Calculated properties

amorphous InGaZnO4 with a low mass density of 4.75 g cm⁻³, O atom (of those within 4 Å) whose 1s level changes most at an O vacancy holding one H (charge +1) by HSE06 ΔSCF on r2SCAN geometries (remark: not checked against measurements; a learned potential made the glass; without the cell's charged background, about 0.2 eV higher per unit of positive charge; some sites include a lasting rearrangement of the glass) => O 1s XPS binding-energy shift from the element's average in the defect-free film (mean over the 4 sites with a bonding environment of 1 In, 1 Ga and 1 Zn) 0.05 eV, mean O 1s binding-energy shift of the 3 sites coordinated by 1 In and 3 Zn, referenced to the mean for O in the defect-free film 0.11 eV